Simulation summary

Within HSE, Ti2MnSe3S3 (Cm) (remark: doubtful: it includes the strain energy of another functional's geometry) is found to have an alloy formation enthalpy from the C2/m parent compounds Ti<sub>2</sub>MnSe<sub>6</sub> and Ti<sub>2</sub>MnS<sub>6</sub> of -9.860 meV/atom. Within HSE, Ti<sub>2</sub>MnSeS<sub>5</sub> (Cm, monoclinic) (remark: doubtful: it includes the strain energy of another functional's geometry) is found to have an alloy formation enthalpy from the C2/m parent compounds Ti<sub>2</sub>MnSe<sub>6</sub> and Ti<sub>2</sub>MnS<sub>6</sub> of -8.926 meV/atom.